Compound  Theory  Remark  log10 of the forward reaction rate per site in s⁻¹ at unit coverages and 200 °C  log10 of the forward reaction rate per site in s⁻¹ at unit coverages and 300 °C  log10 of the forward reaction rate per site in s⁻¹ at unit coverages and 400 °C  log10 of the reverse reaction rate per site in s⁻¹ at unit coverages and 300 °C
HCOOH* + Cl* → HCOO* + HCl* on Ru(0001)  harmonic transition-state theory on optB88-vdW//rev-vdW-DF2  the same calculation in rev-vdW-DF2 missed its lab check on barriers  3.7  5.2  6.3  11.1